Compound & Space group & Case & Method & Specific surface energy [J m-2] \\
\hline
V2AuS4(110) surface & Imm2, No. 44 & d_slab = 12.3 Å & DFT (PBEsol) & 1.07 \\